First-principles data

| compound | symmetry | system | method | remark | result |
|---|---|---|---|---|---|
| Cu4GaTe5 | R3m | (11-20) surface, 8.3 Å film | DFT-HSE06 | - | density of states within about 0.2 eV of the Fermi level 0.343 states/eV per atom |
| pyrite-type platinum pernitride | - | Na-on-Pt substitution, on 1 of 8 sublattice sites | DFT-PBEsol | - | calculated widest gap near the Fermi level 0.220 eV; calculated gap between filled and empty levels 0.000 eV |
| BSe | - | C substituting for B in a sheet, 1 in 32 | DFT-r2SCAN | - | lattice constant a 3.245 Å; height between the outermost atoms 3.587 Å; mean distance from the doped site to its nearest neighbour 1.623 Å; change in area per atom 0.077 % |
| CoI₄Rb₂ | No. 11 | neutral native I interstitial, calculated in a cell of 28 atoms | CAM-B3LYP | - | calculated widest gap near the Fermi level 3.769 eV; calculated gap between filled and empty levels 3.769 eV; net spin moment of the cell 11 μB; largest spin moment on one atom 2.572 μB |
| BaBiGePt₂ | No. 11 | - | MS-PBEl | - | calculated band gap 0.00 eV |
| C₄Ta₂WZr | No. 12 | - | DFT-PBEsol | - | bulk modulus 325 GPa |
| Mg₅SrY₄ | No. 123 | La-on-Y substitution (next to 8 Mg and 6 Y), on 1 of 16 sublattice sites | HSE12s | - | density of states within about 0.4 eV of the Fermi level 0.842 states/eV per atom |
| Ni₃PtSc₄Se₁₄ | No. 166 | - | DFT (LDA) | doubtful: it includes the strain energy of another functional's geometry | formation energy -0.85 eV/atom |